DFT results

Within r²SCAN, the (110) surface of Ca3Mg4La (space group P4/mmm) (13.8 Å film) (remark: doubtful) is found to have an electronic density of states near the Fermi level (within about 0.2 eV) of 1.006 states/eV per atom.